Computed values

With DFT-LDA, we obtain for CaMnBr4Cl2 [C2] (remark: doubtful: it includes the strain energy of another functional's geometry) an enthalpy of mixing ΔH$_{mix}$ from the C2 end members CaMnCl$_6$ and CaMnBr$_6$ of -8.348 meV/atom.